Calculated properties

BaMnSb2 (I4/mmm), -0.75% uniaxial strain parallel to [001]
functional: HSE03
calculated band gap: 0.00 eV

TiSiC2 (P63mc), -1.6% uniaxial strain parallel to [0001]
functional: GLLB-SC
calculated band gap: 2.04 eV

CuAg2AuSn2 (P-3m1)
functional: DFT (r2SCAN)
calculated band gap: 0.00 eV

HgB2CSn (Pmn21)
functional: DFT-PBEsol
calculated band gap: 0.00 eV

AgBiO2 (P4mm), under 3 GPa pressure
functional: PBE+D3(BJ)
calculated band gap: 0.18 eV

brookite TiO2 (Pbca), -1% uniaxial strain parallel to [001]
functional: DFT-PBE
calculated band gap: 2.32 eV
lab value: unstrained TiO2 (brookite, Pbca): band gap = 3.2 eV (approximate)

Ba3SrTa2O9 (P-3m1)
functional: AM05
calculated band gap: 3.40 eV

GaAl3P2As2 (Pm), +2.4% uniaxial strain parallel to [001]
functional: DFT-PBEsol
calculated band gap: 1.05 eV